Ru (Fm-3m) (in shear on (001) along [100], other stresses relaxed) was studied in DFT-r2SCAN, where its distance between the Ru-Ru neighbours that the load stretches most (at 0% shear strain) equals 2.676 Å, its distance between the Ru-Ru neighbours that the load stretches most (at 1.4% shear strain) equals 2.695 Å and its distance between the Ru-Ru neighbours that the load stretches most (at 3.5% shear strain) equals 2.726 Å.